Simulation summary

r2SCAN+rVV10 run on atomic N adsorbed on bare θ-TaN(0001), ending in Ta, adsorbate density 1.12 nm^-2 (remark: the surface is metastable, as it has a lower form) finished: shortest bond from adsorbate N to surface Ta = 2.01 Å